With r²SCAN, we obtain for O-site P (P<sub>O</sub>) in monoclinic hafnia (P2<sub>1</sub>/c) (on the O site with 3 Hf neighbours at a mean 2.08 Å, net spin 0 μB at charge +1 and 1 μB at charge 0) (remark: it has rearranged away from the named sites; a lower electronic state was found; one charge is never the lowest (negative U); the carrier changes its orbital on the way; from an extrapolated curve; such barriers missed their lab check, and real ones can be far lower) an electron capture barrier E<sub>b</sub> (classical, CCD, initial charge state q = +1) of 0.00 eV.